PBEsol run on Pb5S4Se (I4/m) finished: Hill-averaged shear modulus GH = 32.07 GPa, E_VRH = 81.39 GPa, elastic constant C11 = 129.0 GPa, elastic constant C12 = 31.70 GPa, elastic constant C13 = 15.02 GPa
PET-MAD-S 1.6 (machine-learned potential) run on InGa4AlSb6 (Cm) finished: Hill-averaged shear modulus GH = 27.79 GPa, E_VRH = 69.85 GPa, ν_VRH = 0.257, empirically estimated Vickers hardness = 4.196 GPa, longitudinal wave velocity of the polycrystalline aggregate = 3.997 km s⁻¹, aggregate shear-wave velocity VS = 2.286 km s⁻¹
SevenNet-0 (machine-learned potential) run on KHTe (P1) (remark: doubtful) finished: Hill-averaged shear modulus GH = 5.70 GPa, E_VRH = 15.20 GPa, ν_VRH = 0.334
PET-OMAD-S (machine-learned potential) run on Cu₂ZrS₃ (C2/m, no. 12) finished: Hill-averaged shear modulus GH = 21.54 GPa, E_VRH = 57.20 GPa, highest Γ-point phonon frequency of the simulation cell = 353.0 cm^-1, ν_VRH = 0.328, longitudinal wave velocity of the polycrystalline aggregate = 4.176 km s⁻¹, aggregate shear-wave velocity VS = 2.115 km s⁻¹
PET-MAD-S 1.6 (machine-learned potential) run on NbMoN₂ (P3̄1m, no. 162) finished: Hill-averaged shear modulus GH = 182.5 GPa, E_VRH = 453.9 GPa, highest Γ-point phonon frequency of the simulation cell = 560.0 cm^-1, energy of mixing ΔE_mix (reference states: MoN and NbN, both in space group P63/mmc) = -25.01 meV per atom, ν_VRH = 0.244, longitudinal wave velocity of the polycrystalline aggregate = 7.895 km s⁻¹
PET-MAD-S 1.6+D3(BJ) (machine-learned potential) run on YLuCl₂Br₄ (C2, no. 5) finished: Hill-averaged shear modulus GH = 6.15 GPa, E_VRH = 15.52 GPa, highest Γ-point phonon frequency of the simulation cell = 258.6 cm^-1, energy of mixing ΔE_mix (reference states: YClBr₂ and LuClBr₂, both in space group C2/m) = -2.969 meV per atom, ν_VRH = 0.262
SevenNet-l3i5 (machine-learned potential) run on La₄Ni₅PtMn₂Si₈ (I4̄2m, no. 121) finished: Hill-averaged shear modulus GH = 41.97 GPa, E_VRH = 111.0 GPa, highest Γ-point phonon frequency of the simulation cell = 315.1 cm^-1, energy of mixing ΔE_mix (reference states: La₂Ni₃MnSi₄ and La₂Pt₃MnSi₄, both in space group P4̄m2) = -1.338 meV per atom, ν_VRH = 0.323, longitudinal wave velocity of the polycrystalline aggregate = 4.811 km s⁻¹
MACE-MPA-0 (machine-learned potential) run on RuCo₂Ni₂Si₁₀ (I4/mmm, no. 139) finished: Hill-averaged shear modulus GH = 50.45 GPa, E_VRH = 138.6 GPa, elastic constant C11 = 251.2 GPa, elastic constant C12 = 117.8 GPa, elastic constant C13 = 168.8 GPa, elastic constant C33 = 230.9 GPa
SevenNet-0 (machine-learned potential) run on Cs₂Na₂MgCd₃Sb₄ (Cm, no. 8) finished: Hill-averaged shear modulus GH = 8.12 GPa, E_VRH = 20.94 GPa, highest Γ-point phonon frequency of the simulation cell = 216.6 cm^-1, energy of mixing ΔE_mix (reference states: CsNaCd₂Sb₂ and CsNaMg₂Sb₂, both in space group P3̄m1) = -6.461 meV per atom, ν_VRH = 0.290, longitudinal wave velocity of the polycrystalline aggregate = 2.448 km s⁻¹
EAM (force field) run on NiPtAg4Cu10 (Pm) finished: Hill-averaged shear modulus GH = 31.29 GPa, E_VRH = 86.40 GPa, highest Γ-point phonon frequency of the simulation cell = 260.0 cm^-1, energy of mixing ΔE_mix (reference states: NiAg₂Cu₅ and PtAg₂Cu₅, both in space group R3m) = 0.189 meV per atom, ν_VRH = 0.381, longitudinal wave velocity of the polycrystalline aggregate = 3.999 km s⁻¹
SevenNet-0 (machine-learned potential) run on CuGeAsS (R3m, no. 160) finished: Hill-averaged shear modulus GH = 17.62 GPa, E_VRH = 47.91 GPa, elastic constant C11 = 84.61 GPa, elastic constant C12 = 52.26 GPa, elastic constant C13 = 35.10 GPa, elastic constant C33 = 99.12 GPa
SevenNet-l3i5 (machine-learned potential) run on CsKTi₂O₁₂I₂ (C2, no. 5) finished: Hill-averaged shear modulus GH = 19.80 GPa, E_VRH = 52.07 GPa, highest Γ-point phonon frequency of the simulation cell = 676.3 cm^-1, energy of mixing ΔE_mix (reference states: CsTiO₆I and KTiO₆I, both in space group P312) = 9.053 meV per atom, ν_VRH = 0.315, longitudinal wave velocity of the polycrystalline aggregate = 4.375 km s⁻¹
PET-OMat-S (machine-learned potential) run on HfAlC₂ (P4/mmm, no. 123) finished: Hill-averaged shear modulus GH = 120.8 GPa, E_VRH = 301.4 GPa, elastic constant C11 = 398.6 GPa, elastic constant C12 = 96.49 GPa, elastic constant C13 = 113.5 GPa, elastic constant C33 = 350.7 GPa
PET-OMAD-S (machine-learned potential) run on RhPtCu2 (R3m) finished: Hill-averaged shear modulus GH = 83.25 GPa, E_VRH = 220.5 GPa, elastic constant C11 = 364.3 GPa, elastic constant C12 = 154.7 GPa, elastic constant C13 = 128.9 GPa, elastic constant C33 = 332.8 GPa
SevenNet-l3i5 (machine-learned potential) run on K₂SrSnBr₆ (R3, no. 146) finished: Hill-averaged shear modulus GH = 5.83 GPa, E_VRH = 15.71 GPa, elastic constant C11 = 25.72 GPa, elastic constant C12 = 15.04 GPa, elastic constant C13 = 13.57 GPa, elastic constant C33 = 19.52 GPa
MACE-MPA-0 (machine-learned potential) run on CaNi₄Si₂ (P4₂/mnm, no. 136) finished: Hill-averaged shear modulus GH = 60.36 GPa, E_VRH = 156.3 GPa, elastic constant C11 = 169.0 GPa, elastic constant C12 = 95.43 GPa, elastic constant C13 = 104.0 GPa, elastic constant C33 = 203.8 GPa
PET-OMat-S+D3(BJ) (machine-learned potential) run on AsSeCl (C2/m) finished: Hill-averaged shear modulus GH = 9.96 GPa, E_VRH = 26.17 GPa, ν_VRH = 0.314
PET-OMat-S+D3(BJ) (machine-learned potential) run on Ga₂Te₅ (Cmc2₁, no. 36) finished: Hill-averaged shear modulus GH = 13.64 GPa, E_VRH = 33.88 GPa, ν_VRH = 0.242
PBEsol run on Cs3RbPd2H4 (Amm2) finished: Hill-averaged shear modulus GH = 5.03 GPa, E_VRH = 13.56 GPa, highest Γ-point phonon frequency of the simulation cell = 1714 cm^-1, energy of mixing ΔE_mix (reference states: Cs₂PdH₂ and Rb₂PdH₂, both in space group I4/mmm) = 4.024 meV per atom, ν_VRH = 0.347, longitudinal wave velocity of the polycrystalline aggregate = 2.147 km s⁻¹
PET-OMat-S (machine-learned potential) run on RhPd₈ (I4/mmm, no. 139) finished: Hill-averaged shear modulus GH = 48.69 GPa, E_VRH = 132.5 GPa, elastic constant C11 = 242.5 GPa, elastic constant C12 = 92.37 GPa, elastic constant C13 = 140.3 GPa, elastic constant C33 = 192.6 GPa
PBEsol run on Hg₃Zn₂Te₅ (R3m, no. 160) finished: Hill-averaged shear modulus GH = 16.71 GPa, E_VRH = 44.53 GPa, elastic constant C11 = 69.09 GPa, elastic constant C12 = 32.30 GPa, elastic constant C13 = 29.55 GPa, elastic constant C33 = 78.58 GPa
MACE-MPA-0 (machine-learned potential) run on Co₄IrPtPd₂Si₄ (I4̄2m, no. 121) finished: Hill-averaged shear modulus GH = 61.47 GPa, E_VRH = 164.5 GPa, highest Γ-point phonon frequency of the simulation cell = 344.1 cm^-1, energy of mixing ΔE_mix (reference states: Co₂PtPdSi₂ and Co₂IrPdSi₂, both in space group P4̄m2) = -2.633 meV per atom, ν_VRH = 0.338, longitudinal wave velocity of the polycrystalline aggregate = 5.149 km s⁻¹
SevenNet-l3i5 (machine-learned potential) run on Zn₇S₂Te₅ (R3m, no. 160) finished: Hill-averaged shear modulus GH = 19.92 GPa, E_VRH = 52.63 GPa, elastic constant C11 = 80.45 GPa, elastic constant C12 = 37.08 GPa, elastic constant C13 = 29.36 GPa, elastic constant C33 = 88.40 GPa
PET-OMAD-S (machine-learned potential) run on Pd₈Ag₅Au (C2/m, no. 12) finished: Hill-averaged shear modulus GH = 47.65 GPa, E_VRH = 129.6 GPa, highest Γ-point phonon frequency of the simulation cell = 208.4 cm^-1, energy of mixing ΔE_mix (reference states: Pd₄Au₃ and Pd₄Ag₃, both in space group Immm) = -2.112 meV per atom, ν_VRH = 0.360, longitudinal wave velocity of the polycrystalline aggregate = 4.222 km s⁻¹
PET-MAD-S 1.6 (machine-learned potential) run on In₂TeS (Pmn2₁, no. 31) (remark: doubtful: it relaxed to a cell whose proportions differ from the given one's by over 8%) finished: Hill-averaged shear modulus GH = 16.22 GPa, E_VRH = 40.00 GPa, ν_VRH = 0.233, longitudinal wave velocity of the polycrystalline aggregate = 2.910 km s⁻¹, aggregate shear-wave velocity VS = 1.717 km s⁻¹, elastic Debye temperature θD = 183.6 K
MACE-MPA-0 (machine-learned potential) run on NiIrCu12 (P-1) finished: Hill-averaged shear modulus GH = 52.13 GPa, E_VRH = 139.8 GPa, highest Γ-point phonon frequency of the simulation cell = 233.5 cm^-1, energy of mixing ΔE_mix (reference states: NiCu₆ and IrCu₆, both in space group C2/m) = -3.048 meV per atom, ν_VRH = 0.341, longitudinal wave velocity of the polycrystalline aggregate = 4.671 km s⁻¹
MACE-MPA-0 (machine-learned potential) run on KNaPH (P3m1, no. 156) finished: Hill-averaged shear modulus GH = 9.15 GPa, E_VRH = 23.83 GPa, elastic constant C11 = 49.21 GPa, elastic constant C12 = 24.81 GPa, elastic constant C13 = 6.85 GPa, elastic constant C33 = 24.31 GPa
PBEsol run on KRb₃AuBr₂Cl (Pm, no. 6) finished: Hill-averaged shear modulus GH = 6.92 GPa, E_VRH = 17.82 GPa, highest Γ-point phonon frequency of the simulation cell = 118.0 cm^-1, energy of mixing ΔE_mix (reference states: Rb₄AuBr₂Cl and K₄AuBr₂Cl, both in space group P2/m) = 3.518 meV per atom, ν_VRH = 0.287, longitudinal wave velocity of the polycrystalline aggregate = 2.480 km s⁻¹
MACE-MPA-0 (machine-learned potential) run on BaPb₂SrO₄ (Cmmm, no. 65) finished: Hill-averaged shear modulus GH = 37.24 GPa, E_VRH = 96.78 GPa, highest Γ-point phonon frequency of the simulation cell = 374.7 cm^-1, ν_VRH = 0.299, longitudinal wave velocity of the polycrystalline aggregate = 4.110 km s⁻¹, aggregate shear-wave velocity VS = 2.199 km s⁻¹
PET-OMat-S (machine-learned potential) run on Sc₂Mn₂FeCo₃C₂ (Fmmm, no. 69) finished: Hill-averaged shear modulus GH = 86.75 GPa, E_VRH = 224.8 GPa, highest Γ-point phonon frequency of the simulation cell = 662.7 cm^-1, energy of mixing ΔE_mix (reference states: ScMnCo₂C and ScMnFe₂C, both in space group P4/mmm) = -4.341 meV per atom, ν_VRH = 0.296, longitudinal wave velocity of the polycrystalline aggregate = 6.706 km s⁻¹
PET-OMat-S (machine-learned potential) run on GdCuGe (P6₃/mmc, no. 194) finished: Hill-averaged shear modulus GH = 51.39 GPa, E_VRH = 127.2 GPa, elastic constant C11 = 176.2 GPa, elastic constant C12 = 51.13 GPa, elastic constant C13 = 53.27 GPa, elastic constant C33 = 92.14 GPa
HSE06 run on SrPt₃Ga₂ (P6/mmm, no. 191) finished: Hill-averaged shear modulus GH = 69.64 GPa, E_VRH = 178.9 GPa, elastic constant C11 = 225.3 GPa, elastic constant C12 = 77.66 GPa, elastic constant C13 = 94.50 GPa, elastic constant C33 = 269.4 GPa